Calculated properties

When a 2D form of Ge$_2$SbBiSe$_5$ (parallel bilayer, Se-on-Se stacking) is calculated with r2SCAN+rVV10 (remark: doubtful), the ionisation energy is 5.30 eV.
When FeCoNi$_2$B$_4$ [#25] (m/n superlattice, m = 1, n = 1) is calculated with PBE, the near-Fermi-level density of states (DOS, window half-width ≈ 0.4 eV) is 0.454 states/eV per atom, the spin polarisation of the electronic states near the Fermi level is -4.02 % and the largest atomic spin magnetic moment is 0.933 Bohr magnetons.
We ran PBEsol on CoPt$_2$Cu$_3$ [#156] and found that its near-Fermi-level density of states (DOS, window half-width ≈ 0.4 eV) is 0.697 states/eV per atom, its spin polarisation of the electronic states near the Fermi level is -47.55 % and its largest atomic spin magnetic moment is 1.750 Bohr magnetons.
When FeCuNi$_2$ [#10] is calculated with RPBE, the near-Fermi-level density of states (DOS, window half-width ≈ 0.4 eV) is 0.975 states/eV per atom, the spin polarisation of the electronic states near the Fermi level is -62.05 % and the largest atomic spin magnetic moment is 2.868 Bohr magnetons.
We ran PBE+D3 on a 2D form of Zn$_2$PI (bilayer, one layer rotated by 180°, I directly above P) (remark: doubtful) and found that its conduction band minimum below the vacuum level is 3.68 eV.
When Cu$_6$GaSn [#187] (m/n superlattice, m = 1, n = 1) is calculated with PBE, the ρ$_{calc}$ is 8.588 g/cm3, the average nearest-neighbor distance is 2.622 angstrom, the a is 5.445 angstrom, the c-axis lattice parameter is 4.291 angstrom, the mean interatomic distance between tin and its 12 nearest neighbouring atoms is 2.718 angstrom and the mean interatomic distance between gallium and its 12 nearest neighbouring atoms is 2.696 angstrom.
When FeCoPt$_3$PdNi$_2$ [#25] (m/n superlattice, m = 2, n = 2) is calculated with SevenNet-0 (machine-learned potential), the volume per atom is 13.5 Å^3/atom.
When a 2D form of Sb$_2$Se$_2$Te is calculated with r2SCAN+D4 (remark: doubtful), the conduction band minimum below the vacuum level is 4.07 eV.
We ran optB88-vdW on Be$_2$YNbSiGe [#156] (m/n superlattice, m = 1, n = 1) and found that its near-Fermi-level density of states (DOS, window half-width ≈ 0.4 eV) is 0.253 states/eV per atom.
When CoNiSi$_4$ [#123] (m/n superlattice, m = 1, n = 1) is calculated with PBEsol, the near-Fermi-level density of states (DOS, window half-width ≈ 0.4 eV) is 0.198 states/eV per atom.
When InAlAsP [#25] is calculated with LDA (remark: doubtful: it includes the strain energy of another functional's geometry), the ΔE$_f$ is -0.34 eV/atom.
When In2Ga2P2SbAs [P3m1] (2 + 2 superlattice) is calculated with PBE, the ΔE$_f$ is -0.22 eV/atom.
We ran PET-MAD-S 1.6 (machine-learned potential) on TiTaWVC$_2$ [#6] (m/n superlattice, m = 1, n = 1) and found that its volume per atom is 12.4 Å^3/atom.
When a sheet of WS2 (two layers, parallel, S over S) is calculated with PBE+D3(BJ), the bilayer E$_{bind}$ per unit area is 0.359 J/m2.
When a 2D form of WSeTe (bilayer, parallel stacking, Te over Se) is calculated with r2SCAN+rVV10 (remark: doubtful), the conduction band minimum below the vacuum level is 4.63 eV.
We ran PET-MAD-S 1.6 (machine-learned potential) on TaNbC$_2$ [#150] and found that its incompressibility is 266 GPa.